- H-Si(100) surface (2×1, 1 H on each dimer atom), etch step (*Si)2(*SiH)CH + F2(g) → (*Si)(*SiH)CHF + *SiF (F2 breaking the C-Si back bond; C in place of the reacting Si atom), simulation cell of 1.18 nm²: r²SCAN+rVV10 zero-point vibrational energy (ZPVE) contribution to the reaction energy from isolated reactants to product 0.09 eV